collision-limit rate theory on PW6B95-D3(BJ)//ωB97X-D3(BJ) gives the gas-phase ligand exchange Ga(CH3)3 + Al(N(CH3)2)3 → Ga(N(CH3)2)(CH3)2 + Al(N(CH3)2)2(CH3) (remark: not checked against measurements; no saddle was found, and the real rate may be far lower; the pair may be trapped as a complex) a log10 of an upper bound on the rate constant in cm³ molecule⁻¹ s⁻¹ (100 °C, high-pressure limit) of -10.8, a log10 of an upper bound on the rate constant in cm³ molecule⁻¹ s⁻¹ (200 °C, high-pressure limit) of -10.4, a log10 of an upper bound on the rate constant in cm³ molecule⁻¹ s⁻¹ (300 °C, high-pressure limit) of -10.1 and a log10 of an upper bound on the rate constant in cm³ molecule⁻¹ s⁻¹ (400 °C, high-pressure limit) of -9.9. collision-limit rate theory on ωB97M-V//ωB97X-D3(BJ) gives the gas-phase ligand-exchange reaction TiH2I2 + AlH3 → TiH3I + AlH2I (remark: not checked against measurements; no saddle was found, and the real rate may be far lower; the pair may be trapped as a complex) a log10 of an upper bound on the rate constant in cm³ molecule⁻¹ s⁻¹ (100 °C, high-pressure limit) of -14.1, a log10 of an upper bound on the rate constant in cm³ molecule⁻¹ s⁻¹ (200 °C, high-pressure limit) of -12.9, a log10 of an upper bound on the rate constant in cm³ molecule⁻¹ s⁻¹ (300 °C, high-pressure limit) of -12.1 and a log10 of an upper bound on the rate constant in cm³ molecule⁻¹ s⁻¹ (400 °C, high-pressure limit) of -11.6. collision-limit rate theory on CCSD(T)//ωB97X-D3(BJ) gives the protonolysis reaction InF3 + (CH3)3CNH2 → In((CH3)3CNH)F2 + HF in the gas phase (remark: the same calculation in ωB97M-V missed its lab check on rates; no saddle was found, and the real rate may be far lower; the pair may be trapped as a complex) a log10 of an upper bound on the rate constant in cm³ molecule⁻¹ s⁻¹ (100 °C, high-pressure limit) of -11.1, a log10 of an upper bound on the rate constant in cm³ molecule⁻¹ s⁻¹ (200 °C, high-pressure limit) of -10.9, a log10 of an upper bound on the rate constant in cm³ molecule⁻¹ s⁻¹ (300 °C, high-pressure limit) of -10.8 and a log10 of an upper bound on the rate constant in cm³ molecule⁻¹ s⁻¹ (400 °C, high-pressure limit) of -10.7. collision-limit rate theory on r²SCAN-D4//ωB97X-D3(BJ) gives the gas-phase protolysis Rh(acac)(cod) + CH3CH(CH3)OH → Rh(CH3CH(CH3)O)(cod) + Hacac (Hacac: acetylacetone (enol), acac: acetylacetonate, cod: 1,5-cyclooctadiene) (remark: the same calculation in ωB97M-V missed its lab check on rates; no saddle was found, and the real rate may be far lower) a log10 of an upper bound on the rate constant in cm³ molecule⁻¹ s⁻¹ (100 °C, high-pressure limit) of -25.5, a log10 of an upper bound on the rate constant in cm³ molecule⁻¹ s⁻¹ (200 °C, high-pressure limit) of -22.0, a log10 of an upper bound on the rate constant in cm³ molecule⁻¹ s⁻¹ (300 °C, high-pressure limit) of -19.7 and a log10 of an upper bound on the rate constant in cm³ molecule⁻¹ s⁻¹ (400 °C, high-pressure limit) of -18.1. collision-limit rate theory on PW6B95-D3(BJ)//ωB97X-D3(BJ) gives the gas-phase ligand-exchange reaction ZrH3Cl + BH3 → ZrH4 + BH2Cl (remark: not checked against measurements; no saddle was found, and the real rate may be far lower; the pair may be trapped as a complex) a log10 of an upper bound on the rate constant in cm³ molecule⁻¹ s⁻¹ (100 °C, high-pressure limit) of -26.8, a log10 of an upper bound on the rate constant in cm³ molecule⁻¹ s⁻¹ (200 °C, high-pressure limit) of -23.1, a log10 of an upper bound on the rate constant in cm³ molecule⁻¹ s⁻¹ (300 °C, high-pressure limit) of -20.7 and a log10 of an upper bound on the rate constant in cm³ molecule⁻¹ s⁻¹ (400 °C, high-pressure limit) of -19.0. collision theory for hard spheres 5 Å across predicts that the protolytic ligand exchange Mo(N(CH3)2)4 + HCOOH → Mo(N(CH3)2)3(HCOO) + HN(CH3)2 in the gas phase (remark: not checked against measurements; no saddle was found, and the real rate may be far lower) has a log10 of an upper bound on the rate constant in cm³ molecule⁻¹ s⁻¹ (100 °C, high-pressure limit) of -9.5, a log10 of an upper bound on the rate constant in cm³ molecule⁻¹ s⁻¹ (200 °C, high-pressure limit) of -9.4, a log10 of an upper bound on the rate constant in cm³ molecule⁻¹ s⁻¹ (300 °C, high-pressure limit) of -9.4 and a log10 of an upper bound on the rate constant in cm³ molecule⁻¹ s⁻¹ (400 °C, high-pressure limit) of -9.3. collision-limit rate theory on PBE0-D3(BJ)//ωB97X-D3(BJ) gives the gas-phase ligand exchange HfH2Cl2 + BH3 → HfH3Cl + BH2Cl (remark: not checked against measurements; no saddle was found, and the real rate may be far lower; the pair may be trapped as a complex) a log10 of an upper bound on the rate constant in cm³ molecule⁻¹ s⁻¹ (100 °C, high-pressure limit) of -25.3, a log10 of an upper bound on the rate constant in cm³ molecule⁻¹ s⁻¹ (200 °C, high-pressure limit) of -21.8, a log10 of an upper bound on the rate constant in cm³ molecule⁻¹ s⁻¹ (300 °C, high-pressure limit) of -19.4 and a log10 of an upper bound on the rate constant in cm³ molecule⁻¹ s⁻¹ (400 °C, high-pressure limit) of -17.8. collision-limit rate theory on PBE0-D3(BJ)//ωB97X-D3(BJ) predicts that the gas-phase ligand-exchange reaction HfH3(CH3O) + BH3 → HfH4 + BH2OCH3 (remark: not checked against measurements; no saddle was found, and the real rate may be far lower; the pair may be trapped as a complex) has a log10 of an upper bound on the rate constant in cm³ molecule⁻¹ s⁻¹ (100 °C, high-pressure limit) of -19.0, a log10 of an upper bound on the rate constant in cm³ molecule⁻¹ s⁻¹ (200 °C, high-pressure limit) of -16.9, a log10 of an upper bound on the rate constant in cm³ molecule⁻¹ s⁻¹ (300 °C, high-pressure limit) of -15.6 and a log10 of an upper bound on the rate constant in cm³ molecule⁻¹ s⁻¹ (400 °C, high-pressure limit) of -14.7.